Computed values

## Cu1 Ta1 Zn2(110) slab in P4/mmm, tetragonal, 5.9 Å thin film
MS1 results
remark: doubtful: it includes the strain energy of another functional's geometry
specific surface energy: 1.96 J/m2

## Hf3CuGa3 in C2/m
r2SCAN+SOC results
remark: doubtful: it includes the strain energy of another functional's geometry
formation energy: -0.52 eV atom⁻¹

## Mo2 Ru1 Te4(010) slab in P-1, triclinic, 13.9 Å thin film
HSE results
EA: 4.27 eV

## Ge1 Ir2 La1 Si1(100) slab in I4mm, tetragonal, 16.5 Å thin film
HISS results
density of states N(E) averaged over approximately EF ± 0.2 eV: 0.319 states/eV per atom

## HgZn3SSe3 in Cm, (010) surface, 8.0 Å film
HSE results
EA: 3.89 eV

## B1 Mg2 Pt6 in P4/mmm, tetragonal, neutral Mg vacancy, 36-atom simulation cell, with respect to the elemental phases
r²SCAN results
E_form: 3.51 eV

## Hf1 N2 Sc1 in P6_3/mmc, hexagonal, C replacing N, 1-in-16 replacement
HSE results
substitutional energy: 1.91 eV

## MgHg2S3 in Cm
r²SCAN results
Voigt–Reuss–Hill shear modulus: 16.24 GPa
aggregate Young's modulus Y (VRH): 44.60 GPa
Poisson's ratio (Hill): 0.373
longitudinal sound speed in the polycrystalline material: 3.718 km s⁻¹
isotropic aggregate VS: 1.672 km s⁻¹
θD^el: 192.4 K

## Mg1 Sc2 Si2 in P4/mbm, tetragonal
GGA-PBEsol results
formation energy: -0.72 eV atom⁻¹

## Hf1 Zn8(100) slab in I4/mmm, tetragonal, 8.3 Å thin film
HSE results
computed Eg: 0.00 eV

## Cd1 Hg2 S2 Se4 Zn3 in P1, triclinic
PET-OMat-S+D3(BJ) (machine-learned potential) results
isotropic aggregate VS: 1.806 km s⁻¹
θD^el: 207.9 K

## Ag3 La4 Sn1 in I4/mmm, tetragonal, Bi replacing Sn, 1-in-4 replacement
OFR2 results
density of states N(E) averaged over approximately EF ± 0.4 eV: 1.036 states/eV per atom

## MgLaNi2P2 in P-3m1, Zn substituting for Mg, 1 in 4
HSE results
substitutional energy: 0.81 eV

## Sc2NiAl in P4/mmm, (110) surface, 6.8 Å film
HSEsol results
WF: 3.91 eV

## C2 Ta1 Zr1(010) slab in Pmmn, orthorhombic, 6.8 Å thin film
r2SCAN+rVV10 results
remark: doubtful: it includes the strain energy of another functional's geometry
specific surface energy: 1.86 J/m2

## Mn1 Nb8 in I4/mmm, tetragonal, neutral N interstitial, 27-atom host supercell, Mn-rich regime
GGA-PBEsol results
E_form: -2.60 eV

## Mo1 W1 Zr3 in Cmcm, orthorhombic
r²SCAN results
mean atomic volume: 19.8 Å^3/atom

## CoCu3Al in I4mm
HISS results
computed Eg: 0.00 eV

## BeHgS2 in Pmn21
r²SCAN results
formation energy: -0.67 eV atom⁻¹

## ordered CoGe0.625Si0.375 in R3, rhombohedral
r²SCAN results
density of states N(E) averaged over approximately EF ± 0.4 eV: 0.517 states/eV per atom

## Bi2 Pd1(110) slab in Fm-3m, cubic, 11.9 Å thin film
HSE results
density of states N(E) averaged over approximately EF ± 0.2 eV: 0.312 states/eV per atom

## Lu1 Re2(10-10) slab in P6_3/mmc, hexagonal, 13.8 Å thin film
GGA-PBEsol results
density of states N(E) averaged over approximately EF ± 0.2 eV: 0.759 states/eV per atom

## ordered WS0.5Te1.5 in Pm, monoclinic, nanosheet, layer count 2
DFT-LDA results
remark: doubtful
WF: 4.49 eV

## Ni1 Sc1 Sn1(10-10) slab in P-62m, hexagonal, 18.5 Å thin film
GGA-PBEsol results
density of states N(E) averaged over approximately EF ± 0.2 eV: 0.520 states/eV per atom

## C3 Cr2 Hf2 in R3m, rhombohedral, neutral C vacancy (next to 3 Cr), calculated in a cell of 28 atoms
GGA-PBEsol results
mean outward displacement of first-shell atoms from the defect site: -0.130 Å
maximum change in position of a host atom: 0.130 Å

## Fr2 Se1, slab cut parallel to the (110) plane, t ≈ 15 Å, outermost Fr atoms replaced with Cs
TM results
ionization potential: 3.10 eV

## Br3 Fr1 Sn1 in Pm-3m, cubic, neutral Br vacancy, 35-atom simulation cell, with respect to the elemental phases
GGA-PBEsol results
remark: doubtful
E_form: 2.74 eV

## Ga1 In1 Se1 Te1 in P6_3mc, hexagonal, Zn replacing In, 1-in-8 replacement
r2SCAN+rVV10 results
remark: doubtful: the moment doesn't fit the electron count, so bands are partly filled on this k-mesh
M_tot per cell: 0.556 μ_B
max. atomic spin moment ms: 0.034 μ_B

## As1 C2 In1 V4 in P-6m2, hexagonal, Ti replacing vanadium (site 2 of 2), 1-in-16 replacement
SOGGA results
density of states N(E) averaged over approximately EF ± 0.4 eV: 0.588 states/eV per atom

## C4 Nb5 Ta1 V2 in Pm, monoclinic, neutral vanadium vacancy (site 1 of 2), calculated in a cell of 24 atoms
GGA-PBEsol results
density of states N(E) averaged over approximately EF ± 0.4 eV: 0.551 states/eV per atom

## Br2 Hf1 S2 in C2/m, monoclinic
rev-vdW-DF2 results
directional harmonic mean hole mass ⟨1/mh*⟩⁻¹: 2.257 m_e

## Ti3InS6 in R-3
MACE-MPA-0 (machine-learned potential) results
bulk modulus B0: 21 GPa